| formula | symmetry | case | method | remark | result |
|---|---|---|---|---|---|
| amorphous In-Ga-Zn oxide (In:Ga:Zn = 1:3:6) | - | O atom (bonded to 1 Ga and 2 Zn; 2.51 Å from the defect) at an O vacancy holding two H (charge 0; as two H on metals; the missing O was bonded to 2 Ga and 1 Zn; nearest metals Ga at 1.8 Å, Ga at 1.9 Å, Zn at 2.5 Å, Ga at 2.6 Å and Zn at 3.2 Å) | LAK on r2SCAN geometries | such values missed their lab check; a learned potential made the glass | oxygen-17 quadrupolar coupling C_Q 3.87 MHz |
| HCHO* dissociation into HCO* + H* on the Ru(0001) surface at an acac coverage of 2.5 nm⁻² | - | 1.59 nm² cell, acac: acetylacetonate | optB88-vdW//rev-vdW-DF2 | the same calculation in rev-vdW-DF2 missed its lab check on clean surfaces' barriers; the clean surface's cell may differ in width | ETS(covered) − ETS(clean), both relative to the gas phase 0.36 eV |
| titanium silicide TiSi2 | Fddd, No. 70 | freestanding 0.87-nm-thick (111)-oriented thin film, axes labelled so that a is shortest and c longest, 14-layer slab, both surfaces Si-terminated, cut plane 0.28 Å above the next Si layer, 4.4 O atoms/nm² in an ordered overlayer on the upper surface | PBEsol on rescaled r2SCAN geometries | partly reconstructed from the ideal cut | N(EF) per atom of the conductor 0.532 states/(eV atom) |
| Ir(111) with 0.25 ML of O in fcc hollows, (2×2) | - | band of the C-C stretch of CH2 bonded to C and Ir (one mode per cell) at the reacting site after the step Ru(EtCp)2 → C14H17Ru* + H* (Ru(EtCp)2 dissociates at a C-H bond of an ethyl's CH3), slab model with a cell area of 1.0 nm² | r2SCAN+rVV10 | such values missed their lab check in r2SCAN+rVV10; the product may have lower forms | ν̃_harm 1005 1/cm |
| Mn at the coincidence interface of Rh(111) with N-terminated WC-type TaN(0001) | - | one solute atom per 1.00 nm², matched at 16:13 surface cells, rotated by 13.9°, TaN strained by 1.5% and 1.5% | RPBE | the same calculation in r2SCAN missed its lab check; an idealized interface, with no sites tried inside the TaN; the fracture surfaces are metastable | change in ideal work of separation per segregant atom, Rice-Wang thermodynamic model, segregant on the TaN fracture surface (negative if embrittling) 0.26 eV |
| aminated monoclinic HfO2(001), with 3.8 bridging NH2 and 3.8 bridging OH per nm², then modified (added HCl: 0.9 per nm²) | - | recoil ejection of Cl from the surface, kick along the outward normal to the Cl atom, which has 1 Cl-Hf bond to the surface and lies 0.25 Å below the highest atom, 1.06 nm² cell at 0 K, one trajectory after a recoil of 6.103 eV | r2SCAN molecular dynamics | - | normal translational energy En of Cl at time 8.8 fs 5.69 eV; normal translational energy En of Cl at time 19.3 fs 4.95 eV; normal translational energy En of Cl at time 28.3 fs 4.42 eV; normal translational energy En of Cl at time 38.8 fs 3.95 eV; normal translational energy En of Cl at time 50.8 fs 3.52 eV |
| hexagonal GeO2 | - | Al_Ge–Y_Ge center, most stable geometry for each charge state | HSE | the supercell may bias an open shell's anisotropy; not checked against measurements | thermodynamic transition level ε(0/-1) relative to the valence band maximum at a hydrostatic volumetric strain of -1.5% 2.789 eV; thermodynamic transition level ε(0/-1) relative to the valence band maximum at a hydrostatic volumetric strain of +1.5% 2.693 eV; thermodynamic transition level ε(0/-1) relative to the valence band maximum under -2% biaxial strain in the (001) plane 2.681 eV; thermodynamic transition level ε(0/-1) relative to the valence band maximum under +2% biaxial strain in the (001) plane 2.735 eV; Fermi level above EV at which the stable charge state changes between 0 and -1, for the lowest-energy defect orientation at -1% strain under uniaxial stress along [100] 2.771 eV; Fermi level above EV at which the stable charge state changes between 0 and -1, for the lowest-energy defect orientation at +1% strain under uniaxial stress along [100] 2.780 eV |
| the first transition state in the aqueous cleavage of the Si-N bond of Si(NHSiH3)2(OH)-NHSiH3 (a cluster model of silicon nitride) by H2O2 (keeping its O-O bond) | - | 3 further explicit waters, etchant at 1 mol/L, associative path; at this point: Si-O forms | B3LYP-D4/C-PCM | - | Si–N_LG distance (LG: leaving group) 1.836 Å; unsigned wavenumber of the imaginary mode 106 1/cm; length of the forming Si–O bond 2.487 Å; angle between the forming bond and the leaving-group bond 76 degrees |
| elementary step MoO2(CH3)I* + * → MoO2I* + CH3* on Mo(111) | - | - | harmonic transition-state theory on RPBE//rev-vdW-DF2 | a pose with a barely broken bond is lower | log10 kb (s⁻¹ per site, unit coverages) at 300 °C 9.3 |
| tungsten sulfide WS2 | - | PKA on the S sublattice, 2H, bonded to 3 W, 150-atom periodic cell, 0 K, lattice optimised with r2SCAN+rVV10, four-index PKA direction [-1 0.04 0.96 0.42], 4° from the closest bond, path 0.2 Å from the W atom lying 2.4 Å ahead | r2SCAN molecular dynamics | not checked against measurements; from the kinematics of one head-on collision with a free atom | threshold Xe ion energy for any lasting displacement damage 26.0 eV; knock-on threshold Eth (incident electron energy, any stable defect) 200 keV |
| V_O–H complex near the a-SiO2/β-Ga2O3(-201) interface | - | depth 1.0 Å in β-Ga2O3 (from interface 1) | HISS | one site in one model; the passivant doesn't stay bonded at the defect; an unsure charge correction; its depth differs with its charge; not checked against measurements | passivation reaction energy (negative if exothermic) exchanging atoms with H2 molecules (Fermi level at mid-gap of β-Ga2O3) -1.27 eV |
| •Si≡O3 defect near the SiO2/Si(110) interface | - | 4.3 Å into the amorphous SiO2 from interface 2, total charge 0, reaction: Si-H + H2O → Si-OH + H2 | HISS + transition-state theory with a kT/h prefactor | one path at one site in one model; may include a change elsewhere in the stack; not checked against measurements | log10 kr (s⁻¹, ZPE-corrected, T = 125 °C) -16.6; log10 kr (s⁻¹, ZPE-corrected, T = 400 °C) -4.3 |